{"compound": "amorphous InGaZnO4 quenched at 270 K/ps", "system": "In atom (bonded to 5 O; 3.90 Å from the defect) at interstitial H (charge +1; as a hydroxyl; nearest metals Zn at 2.5 Å, In at 2.8 Å, In at 2.8 Å, Ga at 3.0 Å and In at 3.1 Å)", "method": "HSE06 on r2SCAN geometries", "remark": "such values missed their lab check, which had only other elements; a learned potential made the glass", "indium-115 quadrupolar coupling C_Q [MHz]": -231}